Computed values

TiSi2 (space group Fddd), dissolved Al, rich limits set by the pure elements or spontaneous vacancies, ignoring other compounds by RPBE on r2SCAN geometries (remark: the same calculation in r2SCAN missed its lab check) => activation energy for Si-vacancy-mediated diffusion at equilibrium under Ti-rich conditions, referenced to the most stable site 2.22 eV, equilibrium E$_{a}$ for Si-vacancy-assisted diffusion from the ground-state site, Si-rich 2.99 eV
TaSi$_{2}$ (tantalum disilicide) (space group P6$_{2}$22), Co in solid solution, chemical potentials bounded by the elemental phases or spontaneous vacancy formation, competing compounds not considered by RPBE on r2SCAN geometries (remark: the same calculation in r2SCAN missed its lab check) => activation energy for Si-vacancy-mediated diffusion at equilibrium under Ta-rich conditions, referenced to the most stable site 2.02 eV, equilibrium E$_{a}$ for Si-vacancy-assisted diffusion from the ground-state site, Si-rich 2.96 eV
NiSi (space group Pnma), dissolved Zn, rich limits set by the pure elements or spontaneous vacancies, ignoring other compounds by PBEsol on r2SCAN geometries (remark: the same calculation in r2SCAN missed its lab check) => activation energy for Si-vacancy-mediated diffusion at equilibrium under Ni-rich conditions, referenced to the most stable site 2.33 eV, equilibrium E$_{a}$ for Si-vacancy-assisted diffusion from the ground-state site, Si-rich 3.51 eV